Co2 Cr1 V1 (Fm-3m) | DFT-r2SCAN | volume 12 Å³ per atom
As1 Gd16 O40 Si7 (P1) | DFT-r2SCAN | ΔHf -3.5 eV atom⁻¹
Be1 C1 Mg1 (P6_3/mmc) | DFT-r2SCAN | crystal density 2.65 g cm⁻³ | decomposition energy (negative if stable) 168 meV per atom | cohesive energy (E_coh) 4.34 eV atom⁻¹
Al1 Ge8 (C2/m), compare: elements | BEEF-vdW | energy of formation ΔEf at the BEEF-vdW level 0.033 eV atom⁻¹ | BEEF-vdW ensemble standard deviation of the formation energy 0.032 eV atom⁻¹
CuZn7Be7InS16 (R3m) | DFT-r2SCAN | volume 18 Å³ per atom
Al3 Cs1 Ge1 Ir4 (P4/nmm) | DFT-r2SCAN | magnetization M 0.0 μB per atom
Al1 Li1 Si2 Y4 (I4/mcm) | DFT-PBEsol | crystal density 3.95 g cm⁻³ | decomposition energy (negative if stable) 43 meV per atom | electronic DOS g(EF) 0.79 per eV per atom
Ba8SnO6 (I4/mmm), (001) surface | DFT-r2SCAN | meta-GGA (r2SCAN) adsorption energy for *H -0.15 eV | adsorption energy of CH3 calculated with the r²SCAN functional 0.73 eV | difference in adsorption energy (H minus CH3) at the r2SCAN level -0.88 eV
Co3 Mo3 Ni1 Si4 Zr1 (P1) | DFT-r2SCAN | crystal density 8.01 g cm⁻³ | decomposition energy (negative if stable) 58 meV per atom | cohesive energy (E_coh) 5.51 eV atom⁻¹ | electronic DOS g(EF) 0.58 per eV per atom
Cu4 Sn4 Ti3 (102) (P-42m) | DFT-r2SCAN (remark: may be polar) | surface energy γ 1.5 J/m²
PbSnSe2 (Amm2) | vdW-DF3-opt2 | magnetization M 0.0 μB per atom
Cu1 Ga1 Te4 Zn2 (Pc) | DFT-HSE06 | calculated direct band gap 1.57 eV
Ag1 Cl11 K12 O6 Rb12 (C2) | r²SCAN+rVV10 | volume 30 Å³ per atom
O6 Te1 W1 (P2/c) | r²SCAN+U | ΔHf -1.6 eV atom⁻¹
Hf7Ta2HgGa2C6Bi2 (R-3m) | r²SCAN+rVV10 | ΔHf -0.8 eV atom⁻¹
half-Heusler DyPdSb | DFT-HSE06 (remark: 4f levels left out) | calculated direct band gap 1.33 eV | calculated band gap in the presence of spin-orbit coupling 0.37 eV
In2 Pd1 Rh1 (331) (Fm-3m) | DFT-r2SCAN | surface energy γ 1.1 J/m²
ordered Sr0.5Ca0.5HfO3 (P4_2mc) | r²SCAN+rVV10 | shear modulus G 99 GPa | modulus of elasticity in tension 250 GPa
Ca1 Li4 O1 (001) (I4/mmm) | DFT-r2SCAN | molecular NH3 adsorption energy (DFT, r2SCAN) -0.51 eV
Mg23 Nd6 (Fm-3m) | DFT-r2SCAN | K0 41 GPa
SrY2Al2Ge2Te3 (R3m) | r²SCAN+rVV10 | volume 28 Å³ per atom
MnTiO4 (P21212) | r²SCAN+U | crystal density 4.76 g cm⁻³ | decomposition energy (negative if stable) 39 meV per atom
Fr1 Rb1 S1 (100) (Pnma) | r²SCAN+rVV10 | electron affinity (semilocal DFT) 0.24 eV | IE (semilocal DFT) 2.60 eV
proustite silver thioarsenite | DFT-r2SCAN | magnetization M 0.0 μB per atom
Cd1 Ga4 Pt4 Si3 (R3m) | DFT-r2SCAN | volume 18 Å³ per atom
SrTi(BO3)2 (R-3) | r²SCAN+rVV10 | magnetization M 0.0 μB per atom
(VO)2(SO4)2·H2O (P-1) | r²SCAN+U+rVV10 | volume 12 Å³ per atom
CsCuTeS7 (P21) | DFT-PBEsol | calculated energy gap 0.7 eV
Ni2 Y1 Zr1 (110) (Amm2), no spin | DFT-PBEsol | work function φ 3.1 eV
Ba2GaSnTaON2 (P4/nmm) | DFT-r2SCAN | ΔHf -1.4 eV atom⁻¹
Co3 Pd2 Ru1 (P2_1/m) | DFT-r2SCAN | volume 13 Å³ per atom
B15 Co16 (Cm) | DFT-r2SCAN | K0 296 GPa